Computed values

At the rev-vdW-DF2 level, the band of the bend of CH bonded to two C and Hf (mixed with the C-C stretch of CH bonded to two C and Hf; the 3rd highest in wavenumber of 6 such; one mode per cell) at the reacting site after the step HfCp(NMe2)3 → Hf(C5H5)(NMe2)2* + NMe2* on bare Si(100), with buckled dimers (p(2×2)) (1.2 nm² cell) (remark: not checked against measurements; the product may have lower forms) shows an infrared intensity per cell for polarization perpendicular to the surface of 0.2 km/mol.
At the GGA-PBEsol level, the band of the O-H stretch of OH bonded to Hf (the 3rd highest in wavenumber of 3 such; one mode per cell) at the reacting site before the step Hf-O-H* + AlMe3 → Hf-O-AlMe2* + CH4 (earlier: HfCl4 binds at O-H and loses Cl as HCl, then H2O replaces the grafted group's Cl with OH, releasing HCl (three times)) on α-cristobalite SiO2(101) with 4.9 single silanols per nm² (1.6 nm² cell) (remark: not checked against measurements; rough, from few k-points) shows an IIR per cell (in-plane, x + y) of 51 km/mol.
According to r²SCAN+rVV10, the band of the in-plane vibration of H bonded to three Ru (the lower in wavenumber of 2 such; one mode per cell) at the reacting site before the step SiH3* → SiH2* + H* (earlier: SiH4 dissociates at its bond to H) on bare Ru(0001) (1.0 nm² cell) (remark: not checked against measurements; other bonds also changed, which the equation doesn't show) has an infrared intensity per cell for polarization perpendicular to the surface of 0.0 km/mol.
According to GGA-PBEsol, the band of the bend of GaH bonded to three N (mixed with the antisymmetric Ga-N stretch of NH bonded to three Ga; skeletal bend at NH bonded to three Ga; one mode per cell) at the reacting site before the step H* + H* → H2(g) (at two bonded surface atoms (Ga-H and N-H)) on otherwise clean GaN(10-10) (supercell cross-section 1.3 nm²) (remark: not checked against measurements; rough, from few k-points) has an IIR per cell (in-plane, x + y) of 8.6 km/mol.
According to r²SCAN+rVV10, the band of the umbrella of CH3 bonded to Al (one mode per cell) at the reacting site after the step AlMe2* → AlMe* + Me* (earlier: AlMe3 monomer dissociates at its bond to Me) on bare amorphous InGaZnO4 (1.2 nm² cell) (remark: not checked against measurements; one small patch, and a learned potential made the glass; the product may have lower forms) has an infrared intensity per cell for polarization perpendicular to the surface of 6.0 km/mol.
According to GGA-PBEsol, the band of the rock of NH2 bonded to Si (mixed with the Si-N stretch of NH2 bonded to Si; motion of the slab's own bonds; the higher in wavenumber of 2 such; 5 modes per cell) at the reacting site before the step N-MoF5* + NH3 → N-MoF4(NH2)* + HF (earlier: MoF6 binds at N-H and loses F as HF; one surface proton had also moved) on β-Si3N4(0001) surface terminated with 6.0 NH2 and 6.0 NH per nm² (supercell cross-section 1.5 nm²) (remark: not checked against measurements; rough, from few k-points) has an IIR per cell (in-plane, x + y) of 720 km/mol.
According to r²SCAN+rVV10, the band of the symmetric Si-F stretch of F bonded to Si (one mode per cell) at the reacting site before the step F* + SiF3* → SiF4 (earlier: SiF4 dissociates at its bond to F) on bare (111)-oriented Ir (supercell cross-section 1.0 nm²) (remark: not checked against measurements) has an infrared intensity per cell for polarization perpendicular to the surface of 83 km/mol.